First-principles data

HfSnO4 (Cmmm), (100) surface, 6.7 Å film; MACE-MPA-0 (machine-learned potential); surface energy: 0.76 J m⁻²